{"formula": "PtHgIn", "sg": "P3m1", "case": "-1.2% biaxial strain in the (0001) plane", "xc": "WC", "near-Fermi-level density of states (DOS, window half-width ≈ 0.2 eV) [states/eV per atom]": 0.399}
{"formula": "orthorhombic CdB4Ge", "sg": "Pmmm, #47", "xc": "r²SCAN", "near-Fermi-level density of states (DOS, window half-width ≈ 0.2 eV) [states/eV per atom]": 0.211}